Calculated properties

| Formula | Symmetry | System | Functional | Remark | ΔE_f [eV per atom] |
|---|---|---|---|---|---|
| ordered Sc0.75Al0.25N | P-43m | - | RPA@r²SCAN | - | -1.58 |
| GaAl3In2P4As2 | C2 | - | r²SCAN | - | -0.54 |
| Hf2NiSi2 (hafnium nickel silicide) | P4/mbm | - | r²SCAN | - | -0.78 |
| HgP2 (mercury phosphide) | P63/mmc | - | PBEsol | - | 0.03 |
| MoCoNi2 intermetallic | I4/mmm | - | PBEsol | - | -0.07 |
| Mg3RhCu2 | P-3m1 | - | HSE06 | doubtful: it includes the strain energy of another functional's geometry | -0.29 |
| ReWS3Se | Cm | sheet, 1 layer | HSE06+D3(BJ) | doubtful: it includes the strain energy of another functional's geometry | -0.47 |
| BeZnCd4Te6 (beryllium zinc cadmium telluride) | Cm | - | PBEsol | - | -0.37 |
| SrMg2PtSi (strontium magnesium platinum silicide) | I4mm | - | r²SCAN | - | -0.65 |
| lithium fluorosulfate | C2/m | sheet, 1 layer | rVV10 | - | -1.82 |
| Zr4NbZn3 intermetallic | P4/mmm | - | r²SCAN | - | -0.21 |
| NaIn2I3 (sodium indium iodide) | Immm | - | PBEsol | - | -0.83 |
| RbGaBr6 (rubidium gallium bromide) | P1 | - | LAK | doubtful: it includes the strain energy of another functional's geometry | -1.21 |
| Te5S | P1 | - | HSE06+D3(BJ) | - | 0.02 |
| Sc6SiGe2Br6 | C2/m | - | r²SCAN+D3(BJ) | - | -1.63 |
| NbW | Amm2 | - | SevenNet-l3i5 (machine-learned potential) | - | -0.08 |
| Y2Cu2Ga intermetallic | Cmmm | - | SG4 | doubtful: it includes the strain energy of another functional's geometry | -0.40 |
| ZrIrCoZn intermetallic | F-43m | - | PBEsol | - | -0.46 |
| ordered MoSe1.5Te0.5 | P-1 | - | rVV10 | - | -0.42 |
| MgLaIrSi2 (magnesium lanthanum iridium silicide) | I-4m2 | - | MACE-MPA-0 (machine-learned potential) | - | -0.74 |
| scandium orthoniobate | C2/m | - | r²SCAN+D3(BJ) | - | -3.35 |
| teepleite (Na2H4BO4Cl) | - | - | r²SCAN | - | -1.72 |
| Ti2MoP2 (titanium molybdenum phosphide) | P4/mbm | - | HSE06 | - | -1.06 |
| ordered ReS0.5Se0.5Te | P-1 | - | r²SCAN | doubtful: it includes the strain energy of another functional's geometry | -0.36 |